Calculated properties

crystal & symmetry & case & functional & remark & result \\
\hline
Ca3WO6 & R-3 & Br substituting for O (site 2 of 2), 1 in 24 & DFT (LDA) & - & net spin magnetic moment per cell 1 μB; maximum local spin moment 0.493 μB \\
SrBi$_2$Al$_2$O$_7$ & #155 & neutral $\mathrm{V_{Bi}}$, 48 atoms per supercell, pure elements as reference & SOGGA & doubtful: it includes the strain energy of another functional's geometry & formation enthalpy 7.91 eV \\
Ba$_2$HgSbBi(100) & #36 & 9.8-Å-thick slab & DFT-HSE06 & - & calculated band-gap energy 1.26 eV \\
Si$_5$C$_3$ & #156 & - & Tersoff (force field) & - & cell volume per atom 12.1 Å3/atom \\
Ta$_5$Fe & #123 & - & DFT-PBEsol & - & a-axis length 3.175 Å; unit-cell edge length c 9.759 Å; ρ$_{calc}$ 16.21 g cm⁻³; average nearest-neighbor distance 2.747 Å; shortest interatomic distance 2.685 Å \\
Sc3Au2Cu & P4/mmm & (110) surface, 9.4 Å film & r2SCAN+SOC & - & E$_{vac}$ − E$_F$ 3.66 eV \\
In$_5$Ga$_3$P$_6$As$_2$ & #6 & neutral $\mathrm{Ga_{In}}$ (site 2 of 5), 32 atoms per supercell, pure elements as reference & MACE-MPA-0 (machine-learned potential) & - & formation enthalpy -0.22 eV \\
NiAgIn4 & P4/mmm & neutral Ag vacancy, 24-atom cell & DFT-HSE06 & - & density of states N(E) averaged over approximately E$_F$ ± 0.4 eV 0.365 states/eV per atom \\
Ba4Ta2O9 & P63/m & S substituting for O (5-fold site), 1 in 18 & r2SCAN+D3(BJ)-ATM & - & calculated max. energy gap near E$_F$ 3.425 eV; calculated gap between the highest occupied and lowest unoccupied levels 3.425 eV \\
VGeO$_4$ & #109 & - & DFT-r2SCAN & - & ρ$_{calc}$ 5.437 g cm⁻³; average nearest-neighbor distance 1.880 Å; a-axis length 6.234 Å; unit-cell edge length c 5.896 Å; mean nearest-neighbour (NN) distance of vanadium for a coordination number of 6 1.928 Å \\
Rb$_2$P$_2$MnS$_6$(010) & #14 & 6.1-Å-thick slab & DFT-PBEsol & - & maximum local spin moment 4.302 μB \\
CdHg$_2$S$_3$ & #36 & $\mathrm{Ag_{Hg}}$, 1/12 substitution & DFT-r2SCAN & - & a-axis length 12.50 Å; b 7.216 Å; unit-cell edge length c 6.819 Å; ⟨d$_{NN}$⟩ (dopant site, 4-fold coordination) 2.518 Å; atomic volume change ΔΩ/Ω$_0$ -0.797 % \\